Calculated properties

formula; symmetry; theory; result; lab value
ZnIn2SeS3; P2/m; r²SCAN; "crystallographic density D_x 4.57 g/cm^3; decomposition energy (negative if stable) 4 meV per atom; cohesive energy E_c 3.33 eV/atom"; -
In3GaP4; P-43m; r2SCAN+rVV10; "crystallographic density D_x 4.65 g/cm^3; decomposition energy (negative if stable) 18 meV per atom; cohesive energy E_c 3.52 eV/atom"; -
NiAs-type ScTe; P63/mmc; r²SCAN; "crystallographic density D_x 5.57 g/cm^3; decomposition energy (negative if stable) -12 meV per atom; cohesive energy E_c 4.48 eV/atom; D(E_F) 0.69 per eV per atom"; density = 5.65 g/cm³ (hexagonal, 298 K)
KTa3S6; P-62m; GGA-PBEsol; "crystallographic density D_x 5.52 g/cm^3; decomposition energy (negative if stable) -30 meV per atom; D(E_F) 0.45 per eV per atom"; -
Rb4PaO5; I4; r²SCAN; "crystallographic density D_x 5.09 g/cm^3; decomposition energy (negative if stable) 84 meV per atom; cohesive energy E_c 4.60 eV/atom; D(E_F) 0.91 per eV per atom"; -
ThGeO4; I4_1/amd; r2SCAN+rVV10; "crystallographic density D_x 7.14 g/cm^3; decomposition energy (negative if stable) 18 meV per atom; cohesive energy E_c 6.69 eV/atom"; density = 7.08 g/cm³ (zircon (β), directly measured density)
Ta3W2Os; Cmmm; r²SCAN; "crystallographic density D_x 18.49 g/cm^3; decomposition energy (negative if stable) 6 meV per atom; cohesive energy E_c 8.23 eV/atom; D(E_F) 0.44 per eV per atom"; -
LaMnInO5; Pbam; r2SCAN+U; "crystallographic density D_x 6.23 g/cm^3; decomposition energy (negative if stable) -3 meV per atom"; -
BiSbTe3; R3m; rev-vdW-DF2; "crystallographic density D_x 7.01 g/cm^3; decomposition energy (negative if stable) 3 meV per atom"; -
Sc2TaC2; P-3m1; r²SCAN; "crystallographic density D_x 6.79 g/cm^3; decomposition energy (negative if stable) -56 meV per atom; cohesive energy E_c 6.99 eV/atom; D(E_F) 0.29 per eV per atom"; -
MgB2O4; Pbcn; r²SCAN; "crystallographic density D_x 2.69 g/cm^3; decomposition energy (negative if stable) 69 meV per atom; cohesive energy E_c 6.33 eV/atom"; -
Sc3Si2; P4/mbm; r2SCAN+rVV10; "crystallographic density D_x 3.29 g/cm^3; decomposition energy (negative if stable) 54 meV per atom; cohesive energy E_c 5.24 eV/atom; D(E_F) 0.76 per eV per atom"; -
ordered In0.125Al0.875N; Cm; HSE; "crystallographic density D_x 3.94 g/cm^3; decomposition energy (negative if stable) 54 meV per atom"; -
α-SrGeO3; -; r²SCAN; "crystallographic density D_x 4.33 g/cm^3; decomposition energy (negative if stable) -35 meV per atom; cohesive energy E_c 5.36 eV/atom"; SrGeO3 (triclinic, P-1): density = 4.47 g/cm³ (direct density measurement)
Sr3ZnAl4; P6_3mc; r²SCAN; "crystallographic density D_x 3.47 g/cm^3; decomposition energy (negative if stable) 13 meV per atom; cohesive energy E_c 2.93 eV/atom; D(E_F) 0.40 per eV per atom"; -
Lu3Sb2Se; Immm; r²SCAN; "crystallographic density D_x 8.99 g/cm^3; decomposition energy (negative if stable) 1 meV per atom; cohesive energy E_c 4.85 eV/atom; D(E_F) 0.26 per eV per atom"; -
Mo2S3; P2_1/m; r²SCAN; "crystallographic density D_x 5.73 g/cm^3; decomposition energy (negative if stable) 63 meV per atom; cohesive energy E_c 4.84 eV/atom; D(E_F) 0.33 per eV per atom"; density = 5.91 g/cm³ (monoclinic)
GeAs4O12; Pbcn; r²SCAN; "crystallographic density D_x 3.51 g/cm^3; decomposition energy (negative if stable) 86 meV per atom; cohesive energy E_c 4.15 eV/atom"; -
Sc3Cu2Ga; P-3m1; r²SCAN; "crystallographic density D_x 5.23 g/cm^3; decomposition energy (negative if stable) 7 meV per atom; cohesive energy E_c 4.20 eV/atom; D(E_F) 0.73 per eV per atom"; -
4H-NbSe2; -; r2SCAN+rVV10; "crystallographic density D_x 6.20 g/cm^3; decomposition energy (negative if stable) -47 meV per atom; cohesive energy E_c 5.07 eV/atom; D(E_F) 0.34 per eV per atom"; density = 6.28 g/cm³ (layered hexagonal)
LaFeAl4; Pmma; r²SCAN; "crystallographic density D_x 4.53 g/cm^3; decomposition energy (negative if stable) 28 meV per atom; cohesive energy E_c 4.21 eV/atom; D(E_F) 0.36 per eV per atom"; -
Hf2GeC; P6_3/mmc; r²SCAN; "crystallographic density D_x 11.60 g/cm^3; decomposition energy (negative if stable) 24 meV per atom; cohesive energy E_c 6.99 eV/atom; D(E_F) 0.35 per eV per atom"; -
Lu5NiPb3; P63/mcm; r²SCAN; "crystallographic density D_x 11.48 g/cm^3; decomposition energy (negative if stable) 12 meV per atom; cohesive energy E_c 4.42 eV/atom; D(E_F) 0.65 per eV per atom"; -
CsAuSe; Cmcm; rev-vdW-DF2; "crystallographic density D_x 6.33 g/cm^3; decomposition energy (negative if stable) -31 meV per atom"; -